Computed values

Ge1 Ti1 (Pnma, orthorhombic); PBEsol+DMFT; maximum PM-phase persistent d-shell moment: 0.060 Bohr magnetons; maximum equal-time d-shell moment: 1.642 Bohr magnetons; effective mass enhancement: 1.162
CoIr2Si2 (P-3m1); PBEsol+DMFT; maximum PM-phase persistent d-shell moment: 0.095 Bohr magnetons; maximum equal-time d-shell moment: 1.333 Bohr magnetons; effective mass enhancement: 1.140